HfO2 (Pca21), interstitial O, charge +1, spin 1/2, about C1 symmetry, nucleus: Hf with 8 O at 2.04 to 2.30 Å, 2.19 Å from the atom with the most spin by HSE06 hybrid DFT (remark: this charge is never the stable one; the electron may be partly the host's own; the isotropic part lacks core polarization) -> principal ¹⁷⁷Hf hyperfine value (smallest in size) -8.24 MHz, principal ¹⁷⁷Hf hyperfine value (middle in size) -8.81 MHz, principal ¹⁷⁷Hf hyperfine value (largest in size) -9.44 MHz